When a single Si adatom on uncoated TaC(100) is calculated with r2SCAN+rVV10, the shortest distance to an C atom at the most stable adsorption site is 1.86 Å, the height above the topmost atom of the clean surface at the most stable adsorption site is 1.70 Å, the Bader charge in the most favourable adsorption site is 0.28 e and the magnitude of the adatom's Hirshfeld magnetic moment (spin only) at the lowest-energy site is 0.00 μ_B.